## Gd-substituted wurtzite AlN (16.7% cation-site substitution), (0001) film at +1% biaxial strain, one quasi-random Al40Gd8N48 cell
r²SCAN+rVV10 results
remark: not checked against measurements
static dielectric constant in the c-plane, strain-clamped: 9.55
low-frequency dielectric constant for E ∥ c, clamped cell: 11.68

## zinc-blende InP in F-43m, interstitial Cr
DFT-HSE06 results
remark: a lower state may be missing; a charge may not be stable; a further charge may be stable; this method missed its lab check
q_max (stable charge states): 2 e

## gas-phase reaction PH2(tBu) → PH(tBu) + H
r²SCAN-D4//PBE0-D3(BJ) results
bond-breaking enthalpy at 298 K: 328.3 kJ mol⁻¹

## fluorinated m-ZrO2(-111) (18.0 F/nm²) with adsorbed XeF2, coverage 0.75 per nm², intact
HSE06-D3//r²SCAN+rVV10 results
remark: not checked against measurements; the surface is metastable, as it has a lower form; a bond of the surface opens
adsorption energy (negative if bound): -0.98 eV

## an N vacancy near the interface of Si3N4 on the polar faces of Al0.25Ga0.75N, 1.4 Å into the amorphous Si3N4 from interface 2, the N face, (000-1), of Al0.25Ga0.75N against Si3N4, at a site bonded to 3 Si
TASK results
remark: one site in one model; not converged with the cell's size; the same calculation in HSE06 missed its lab check
Fermi level position above the Al0.25Ga0.75N VBM where the stable charge state changes between +1 and -1: 2.56 eV

## HfO2:Sn (Pca2₁, Sn on 12.5% of cation sites), stress-free, one quasi-random Hf28Sn4O64 cell
DFT-PBEsol results
remark: not checked against measurements
Hill-averaged bulk modulus: 192 GPa
polycrystalline shear modulus in the Hill approximation: 107 GPa

## gaseous BCl2(OtBu), name: (tert-butoxy)dichloroborane
r²SCAN-D4//ωB97X-D3(BJ) results
remark: not checked against measurements; the ion is at best metastable; a dipole-bound anion wouldn't show in this basis
electron affinity (adiabatic): -0.10 eV

## cubic perovskite STO, substitutional zinc on the titanium site (ZnTi), in the growth that favours it most, with chemical potentials relative to the elements of -2.18 eV for Zn and -8.87 eV for Ti
r²SCAN with HSE06 band edges results
remark: not checked against measurements
formation energy (charge 0, Fermi level at VBM): 3.22 eV
formation energy (charge -2, Fermi level at VBM): 3.73 eV
defect formation energy E^f for a mid-gap Fermi level: 0.40 eV

## H atom transfer from adsorbed CH2NH to the Al-terminated Al3Ti(110) surface, leaving CHNH*
harmonic transition-state theory on optB88-vdW//rev-vdW-DF2 results
remark: the same calculation in rev-vdW-DF2 missed its lab check on barriers
base-10 logarithm of the forward reaction rate constant in s⁻¹ at 200 °C: 7.2
base-10 logarithm of the forward reaction rate constant in s⁻¹ at 300 °C: 8.3
base-10 logarithm of the forward reaction rate constant in s⁻¹ at 400 °C: 9.0
log10 of the reverse rate coefficient in s⁻¹ per surface site at 300 °C, for unit coverages of the reacting species: 9.9
log10 of the reactive sticking coefficient at 300 °C: 0.0

## amorphous multicomponent oxide with In, Ga and Zn cations in a mole ratio of 1:1:4, Zn atom (bonded to 4 O at 1.94 to 2.07 Å), defect-free, quenched sample 2
LAK on r²SCAN geometries results
remark: such values missed their lab check; a learned potential made the glass
C_Q (e²qQ/h) of ⁶⁷Zn: -18.4 MHz

## TiN(111) with a mixed O/OH termination (O:OH = 2:1) filling all sites of the next N layer, Ga atom (bonded to 3 C, and to O of the surface) of intact adsorbed GaMe3, coverage 1.08 per nm²
RPBE ΔSCF on r²SCAN+rVV10 geometries results
remark: its lab check passed, but had no case like this; an idealized termination; its calibration, in a metal, may not carry over; the hole is probably overscreened in this small cell
Ga 2p3/2 core-electron binding energy (CEBE) from EF on a scale anchored to one measured line: 1116.69 eV

## clean W(100), one impact of a neutral 8 eV He atom, incident along the normal, on a line that passes 1.46 Å from W at the top and 1.59 Å from W at the top, slab at 0 K, depths below the host's highest atom, negative above it
r²SCAN molecular dynamics results
remark: one trajectory, not a mean
slab kinetic energy at 0.7 fs: 0.00 eV
slab kinetic energy at 4 fs: 0.00 eV
slab kinetic energy at 7.4 fs: 0.00 eV
slab kinetic energy at 10.9 fs: 0.00 eV
slab kinetic energy at 14.9 fs: 0.02 eV
slab kinetic energy at 20.5 fs: 0.15 eV